First-principles data

With HSE06 hybrid DFT, we obtain for MgPbSn4Se6 [P2/m] (remark: doubtful: the k-points may have missed a band edge, or a crossing of bands) a computed ε(lowest unoccupied) − ε(highest occupied) of 0.022 eV.
With HSE06 hybrid DFT, we obtain for Al<sub>Cd</sub> in chalcopyrite CdSnAs<sub>2</sub> (1 out of 8) a computed ε(lowest unoccupied) − ε(highest occupied) of 0.000 eV.
Calculations on CsAg<sub>3</sub>F<sub>6</sub> [P1] with r²SCAN+D3(BJ) (remark: doubtful: a missing or small moment may come from starting with too little spin, or none) yield a computed ε(lowest unoccupied) − ε(highest occupied) of 0.000 eV.
Calculations on Hg<sub>In</sub> (site 6 of 7) in ordered In<sub>0.875</sub>Ga<sub>0.125</sub>As<sub>0.75</sub>Sb<sub>0.25</sub> [Pm] (1 out of 14) with r2SCAN meta-GGA yield a computed ε(lowest unoccupied) − ε(highest occupied) of 0.000 eV.
With HSE06+D3(BJ), we obtain for Rh<sub>Pt</sub> in TiPtS<sub>4</sub> [P-3m1] (1 out of 6) a computed ε(lowest unoccupied) − ε(highest occupied) of 0.000 eV.
Calculations on InAl<sub>4</sub>BAs<sub>6</sub> [P3m1] with HSE06 hybrid DFT yield a computed ε(lowest unoccupied) − ε(highest occupied) of 0.308 eV.
With HSE06+D3(BJ), we obtain for neutral V<sub>Mo</sub> (site 3 of 4) in ordered MoS<sub>0.25</sub>Se<sub>1.25</sub>Te<sub>0.5</sub> [P3m1] (simulation box of 36 atoms) a computed ε(lowest unoccupied) − ε(highest occupied) of 0.000 eV.
Calculations on ordered Sn<sub>0.5</sub>Ge<sub>0.5</sub>S<sub>0.25</sub>Se<sub>1.75</sub> [P3m1] with SCAN yield a computed ε(lowest unoccupied) − ε(highest occupied) of 0.109 eV.